## bismuth at the Σ17 (410)[001] symmetric tilt boundary in face-centered cubic copper, most stable site, one solute atom per 0.79 nm²
DFT-r2SCAN results
smallest Bi-Cu spacing around the Bi solute: 2.73 Å
q_Bader of the Bi solute: 0.24 e
Voronoi polyhedral volume of the Bi solute atom: 16.3 Å^3